Computed values

Task: estimate the HSE06 ΔSCF on r2SCAN+rVV10 geometries result for a C atom (in C2H6N; bonded to 3 H and N; one of 2 alike) of the adsorbed product of the step Hf(NMe2)4 → Hf(NMe2)3* + NMe2* on bare GaN (101̄0) substrate (surface concentration Γ = 1.01 nm⁻²) (remark: not checked against measurements; the product may have lower forms).
Answer: C 1s XPS peak shift in binding energy, with C bonded to 3 H and one N in vapor-phase Hf(NMe2)4 set to zero -0.70 eV

Q: What does CCSD(T)//ωB97X-D3(BJ) give for Br atom loss from gaseous SiCl₂Br₂ to form SiCl₂Br (remark: not checked against measurements)?
A: The bond strength (BDE, 0 K) is 3.85 eV.

Task: estimate the scalar-relativistic r2SCAN result for an isolated neutral Ru–Cs atom pair (different orbitals for different spins, lowest state found).
Answer: excess of α over β electrons at an interatomic distance of 2.4 Å 3

Q: What does r2SCAN+rVV10 give for Ru6 cluster on Cu(111) (lowest-energy geometry found, no chemical reaction with the support) (remark: this method missed its lab check)?
A: The cluster binding energy per atom vs. separated adatoms on the surface (positive = bound) is 1.42 eV, the energy to remove one atom from the cluster as an isolated adatom is 2.06 eV, the excess energy per atom relative to the bulk metal is 1.79 eV, the binding energy per atom relative to free atoms (positive = bound) is 4.88 eV, the E_4 + E_2 − EN (adsorbed clusters, N the total number of atoms) is 1.92 eV and the E_3 + E_3 − EN (adsorbed clusters, N the total number of atoms) is 2.17 eV.

Q: What does r2SCAN+rVV10 give for N2H4 adsorbed on Ru(0001), with a full layer of H in fcc hollows (coverage 0.99 per nm², intact)?
A: The adsorbate net charge from Bader analysis is 0.20 e and the ΔWF on adsorption is -0.59 eV.

Task: estimate the r2SCAN-D4//ωB97X-D3(BJ) result for the gas-phase electron-impact dissociative ionization HfCl₃(OSiH₃) + e⁻ → SiH₃O⁺ (rearranged) + HfCl₃ + 2e⁻ (remark: not checked against measurements).
Answer: thermodynamic threshold (T = 0 K) 12.32 eV

Task: estimate the LAK on r2SCAN geometries result for an O atom (bonded to 2 Ga and 1 Zn; 3.03 Å from the defect) at interstitial H (charge +1; as a hydroxyl; nearest metals Ga at 2.5 Å, In at 2.6 Å, Zn at 2.7 Å, Ga at 2.9 Å and Ga at 3.3 Å) in In-Ga-Zn oxide (amorphous, 1:3:2 metal atomic ratio) (remark: such values missed their lab check; a learned potential made the glass).
Answer: ¹⁷O NMR quadrupolar coupling parameter C_Q 4.10 MHz

Q: What does r2SCAN (VASP) give for boron replacing indium at the intrinsic stacking fault on the (111) plane in InP (No. 216) (q = 0)?
A: The net atomic charge of B from Bader analysis, site nearest the fault plane is 0.5 e, the minimum B–P separation for the site nearest the fault plane is 2.088 Å, the off-center displacement of B at the site closest to the fault plane is 0.02 Å, the Bader charge of B far from the fault is 0.5 e, the shortest B–P bond length far from the fault is 2.085 Å and the distance of the B atom from its ideal site in the bulk-like region far from the fault is 0.00 Å.

Task: estimate the HSE result for Zr-site Al in HfZrO₄ (No. 7) (polar orthorhombic phase, Hf and Zr in alternate (001) planes, charge +1, spin 1, about C1 symmetry, nucleus: Hf with 7 O at 2.09 to 2.21 Å, 2.17 Å from the atom with the most spin) (remark: a lower, rearranged state exists; the isotropic part lacks core polarization).
Answer: ¹⁷⁷Hf isotropic hyperfine parameter a_iso -10.1 MHz and ¹⁷⁷Hf dipolar HFC A_dip (A∥ = A_iso + 2A_dip) -0.42 MHz

Q: What does r2SCAN-D4//ωB97X-D3(BJ) give for the gas-phase dissociative ionization e⁻ + AlMe(NEt2) → AlMe⁺ + NEt2 + 2 e⁻ (remark: not checked against measurements)?
A: The thermodynamic threshold (T = 0 K) is 9.99 eV.

Task: estimate the rev-vdW-DF2//r2SCAN+rVV10 result for the reaction SiMe3(OMe) → C4H11OSi* + H* (by C-H scission; SiMe3(OMe) = methoxytrimethylsilane) on clean Mo(110) surface (surface cell area 1.12 nm²) (remark: r2SCAN+rVV10 missed its lab check on barriers).
Answer: Ea from the adsorbed state 0.41 eV and transition-state energy relative to the separated reactants -0.43 eV

Q: What does scalar-relativistic r2SCAN give for an isolated neutral Be–Sr atom pair (lowest electronic state found, head-on collision, vs. center-of-mass energy) (remark: not checked against measurements)?
A: The classical turning point at 1 eV is 2.259 Å, the classical turning point at 3 eV is 1.836 Å, the classical turning point at 10 eV is 1.395 Å, the classical turning point at 30 eV is 1.087 Å, the classical turning point at 100 eV is 0.786 Å and the classical turning point at 300 eV is 0.542 Å.

Task: estimate the transition-state theory with Eckart tunneling on r2SCAN-D4//ωB97X-D3(BJ) (ωB97X-V for some structures) result for the gas-phase reaction MoOCl4 + HOSiH2OSiH2OH → Mo(OSiH2OSiH2OH)(OH)Cl4 (second reactant: a molecular model of a pair of neighbouring silanols; surface modeled: silica) (remark: not checked against measurements; a proton relay through the neighboring OH wasn't searched, and can be far lower).
Answer: log₁₀[k∞(100 °C)/(cm³ molec⁻¹ s⁻¹)] -25.0, log₁₀[k∞(200 °C)/(cm³ molec⁻¹ s⁻¹)] -23.2, log₁₀[k∞(300 °C)/(cm³ molec⁻¹ s⁻¹)] -21.9 and log₁₀[k∞(400 °C)/(cm³ molec⁻¹ s⁻¹)] -21.0

Task: estimate the HSE result for Mo-site In in 2H-MoS₂ (No. 194).
Answer: nearest-neighbor In-S distance (charge state 0) 2.55 Å, In off-site displacement, q = 0 0.05 Å, nearest-neighbor In-S distance (charge state -1) 2.54 Å, In off-site displacement, q = -1 0.04 Å, nearest-neighbor In-S distance (charge state -2) 2.52 Å and In off-site displacement, q = -2 0.05 Å

Task: estimate the r2SCAN+rVV10 result for amorphous HfO₂ with F (rearranged, 3.3 O replaced per nm², 2 F added per O removed) (1.20 nm² supercell) (remark: a rebuilt layer, which a real surface needn't reach; one patch of a glass that a learned potential made; the slab may be too thin).
Answer: q_Hf from Bader analysis before modification, averaged over surface Hf that will bond to 2 added F 2.73 e, mean Bader charge of surface Hf bonded to 2 added F, after modification 2.81 e, avg. length of intact Hf–F/Hf–O back bonds, before modification, surface Hf binding 2 added F 2.104 Å and mean bond length of the unbroken Hf–F and Hf–O backbonds after surface modification (surface Hf bound to 2 of the added F atoms) 2.109 Å

Task: estimate the RPBE//rev-vdW-DF2 result for the reaction Si3H8* + Cl* → SiH3SiH2SiH2* + HCl* on Si-terminated C54-TiSi2(111) precovered with 10.3 Cl per nm² (supercell area of 1.36 nm²) (remark: not checked against measurements; the surface itself rearranges; the layer rearranges into a lower form than its reference; an adsorbed state may be short-lived; it may split as it lands; the layer has a lower arrangement that the search missed; may include a further rebuilding of the surface).
Answer: energy change of the surface reaction, each species adsorbed on its own 1.21 eV